Simulation summary

When a (10-10)-oriented surface of La2Cu3Al in #194 (9.6 Å film) is calculated with r2SCAN meta-GGA, the γ_surf is 0.99 J/m2.

We ran r2SCAN meta-GGA on Ba4TeSeI2 in #65 and found that its density of states within about 0.4 eV of the Fermi energy is 0.395 states/eV per atom.

We ran GGA-PBEsol on FePtNi2 in #123 and found that its density of states within about 0.4 eV of the Fermi energy is 0.931 states/eV per atom, its spin polarisation near the Fermi level is -54.03 % and its maximum site-projected spin moment is 3.036 μB.

When neutral silicon on the carbon site in Ge2SiC in #160 (28-atom cell) is calculated with GFN1-xTB (tight binding), the density of states within about 0.4 eV of the Fermi energy is 0.225 states/eV per atom.